First-principles data

1. (V, Li) co-doped rutile TiO2 with 3 V and 1 Li on Ti sites in 16 formula units, lowest arrangement found, stress-free, space group P1, the ideal rutile cell's axes a ≤ b: PBEsol on r2SCAN+rVV10 geometries (remark: not checked against measurements) ⟨Z*aa⟩ of Li 1.26 e, avg. Li Born effective charge (BEC, bb component) 1.26 e, average Born effective charge of Li along the c axis 1.44 e, ⟨Z*aa⟩ of O -2.85 e, avg. O Born effective charge (BEC, bb component) -2.85 e, average Born effective charge of O along the c axis -3.38 e